Simulation summary

With r²SCAN+rVV10, we obtain for monoclinic C$_{16}$H$_{16}$CdO$_{10}$S (space group C2) a shear modulus of elasticity of 8.2 GPa, an E-modulus of 21.5 GPa, a Poisson ratio of 0.31, a crystallographic density D$_{x}$ of 2.03 g/cm^3, a B of 18.1 GPa and a universal elastic anisotropy index of 1.6.